Simulation summary

Crystal, Space group, lab value, Theory, Result
ZrOsAs, P-62m, -, DFT (r2SCAN), D_calc 11.93 g/cm³; formation energy with respect to competing phases 171 meV per atom; atomisation energy per atom 6.28 eV/atom; electronic density of states at the Fermi level N(EF) 0.70 per eV per atom
FeCoO3, #161, -, r2SCAN+U, ΔHf -1.40 eV/atom
Ca6Ti6GeF40, P1, -, r2SCAN+U, D_calc 2.65 g/cm³; formation energy with respect to competing phases 2 meV per atom
Ru2VTa, #123, -, DFT-PBE, calculated E_gap 0.00 eV
PdFeCl4, #15, -, r2SCAN+U, D_calc 3.67 g/cm³; formation energy with respect to competing phases 40 meV per atom
PdIF, #7, -, rev-vdW-DF2, net magnetization 0.00 Bohr magnetons per atom
Mn2ZnCl6, #58, -, a study of an altermagnet's splitting in HSE06 (with r2SCAN+U+rVV10's k-mesh correction), HSE06 mean altermagnetic band splitting 0.088 eV
Cr2PdPt, P4/mmm, -, DFT-PBE, ΔHf -0.18 eV/atom
SnMgF6, #148, -, DFT (r2SCAN), D_calc 3.98 g/cm³; formation energy with respect to competing phases -94 meV per atom; atomisation energy per atom 4.45 eV/atom
CsH, #194, "CsH (Fm-3m): density 3.4 g/cm³ (298 K), cohesive energy 82 kcal/mol", r2SCAN+rVV10, D_calc 3.69 g/cm³; atomisation energy per atom 1.85 eV/atom
Na2LiAuS2, Ibam, -, "an optimally tuned hybrid (PBE-based, with a spin-orbit correction)", "offset of the lowest direct gap above the band gap, calculated with the optimally tuned hybrid 0.23 eV"
GaCoF7, #2, -, r2SCAN+U, ΔHf -2.15 eV/atom